Computed values

GeSiO4 (C2221) was studied in GGA-PBE, where its ΔH$_f$ equals -2.12 eV per atom.
Al1 As3 Ga4 Sb2 (No. 8) was studied in DFT-LDA, where its ΔH$_f$ equals -0.26 eV per atom.